First-principles data

r2SCAN+rVV10 predicts that the band of the Si-O stretch of OH bonded to La and Si (2 modes per cell) at the reacting site before the step La-O-H* + Hf(NMe2)4 → La-O-Hf(NMe2)3* + HNMe2 (earlier: LaCp3 binds at O-H and loses Cp as CpH, then H2O replaces the grafted group's Cp with OH, releasing CpH (twice)) on hydroxylated (101) face of α-cristobalite SiO2 with 4.9 OH nm⁻² present as single silanols (1.6 nm² surface cell) (remark: such values missed their lab check in r2SCAN+rVV10; other bonds also changed, which the equation doesn't show) has a mean harmonic wavenumber weighted by IR intensity of 947 1/cm and a harmonic frequency with H replaced by D of 940 1/cm.
r2SCAN+rVV10 gives the band of the symmetric Ru-C stretch of CH bonded to two C and Ru (mixed with the bend of OH bonded to Hf and Ru; one mode per cell) at the reacting site after the step O-H* + Ru(EtCp)(dmpd) → O-Ru(EtCp)* + Hdmpd (dmpd = 2,4-dimethylpentadienyl) on (-111) facet of monoclinic HfO2 hydroxylated to 2.3 terminal and 2.3 bridging OH sites per nm² (1.3 nm² surface cell) (remark: such values missed their lab check in r2SCAN+rVV10; the product may have lower forms) a harm. freq. of 378 1/cm.
DFT-PBEsol predicts that the band of the O-H stretch of hydrogen-bonded OH bonded to two Zn (one mode per cell) at the reacting site before the step O-H* + O-AlCl2* → (O)2AlCl* + HCl (earlier: AlCl3 monomer binds at O-H and loses Cl as HCl) on amorphous InGaZnO4 surface with 6.9 OH groups per nm² (1.2 nm² surface cell) (remark: such values missed their lab check in r2SCAN+rVV10; one small patch, and a learned potential made the glass; other bonds also changed, which the equation doesn't show) has a harm. freq. of 3429 1/cm.
rev-vdW-DF2 gives the band of the torsion of CH3 bonded to C (mixed with the rock of CH3 bonded to C; skeletal bend at Ru bonded to six C and N; one mode per cell) at the reacting site after the step Ru(dmbd)(CO)3 → Ru(dmbd)(CO)2* + CO (dmbd = 2,3-dimethylbutadiene) on β-Si3N4(0001) with 6.0 NH2 and 6.0 NH per nm² (1.5 nm² cell) (remark: such values missed their lab check in r2SCAN+rVV10; the product may have lower forms) a harm. freq. of 317 1/cm.